formula & system & theory & result \\
\hline
gaseous InCl3(CO)⁺ & doublet, cation of: carbonyltrichloroindium & ωB97X-D3(BJ) & shortest In-Cl distance (center to ligand) 2.232 Å; longest In-Cl distance (center to ligand) 2.379 Å; In-C distance 2.434 Å; smallest C-In-Cl angle 97 degrees; largest C-In-Cl angle 104 degrees; smallest Cl-In-Cl angle 69 degrees \\
gaseous InCl3(OMe2)⁺ & doublet, cation of: trichloro(dimethyl ether)indium & ωB97X-D3(BJ) & shortest In-Cl distance (center to ligand) 2.244 Å; longest In-Cl distance (center to ligand) 2.393 Å; In-O distance 2.127 Å; smallest Cl-In-Cl angle 68 degrees; largest Cl-In-Cl angle 134 degrees; smallest Cl-In-O angle 102 degrees \\
gaseous InCl3(OMe2) & name: trichloro(dimethyl ether)indium & ωB97X-D3(BJ) & shortest In-Cl distance (center to ligand) 2.309 Å; longest In-Cl distance (center to ligand) 2.320 Å; In-O distance 2.237 Å; smallest Cl-In-Cl angle 117 degrees; largest Cl-In-Cl angle 120 degrees; smallest Cl-In-O angle 95 degrees \\
gaseous InCl3(OH2) & - & PBE0-D3(BJ) & shortest In-Cl distance (centre to ligand) 2.304 Å; longest In-Cl distance (centre to ligand) 2.326 Å; In-O distance (centre to ligand) 2.297 Å; intrinsic atomic orbital charge on the central In 1.01 e; Bader charge on the central In 1.70 e \\